Computed values

Crystal & Space group & Method & Volume per atom [Å³ per atom] \\
\hline
AlAu₂Ti & #194 & HSEsol & 16.8 \\